am-InGaZnO4, Zn atom (neighbours O at 1.91, 1.93, 2.09, 2.14 and 2.35 Å; nearest metal In at 2.96 Å; 2.59 Å from the defect) at interstitial H (charge +1; as a hydroxyl; nearest metals Zn at 2.4 Å, Zn at 2.5 Å, Zn at 2.6 Å, In at 2.7 Å and Zn at 2.9 Å) by HSE06 ΔSCF on r2SCAN geometries (remark: not checked against measurements; a learned potential made the glass; includes a lasting rearrangement of the glass; without the cell's charged background, about 0.2 eV higher per unit of positive charge) -> core-level Zn 2p binding-energy shift (relative to its element's mean in the defect-free film) -0.36 eV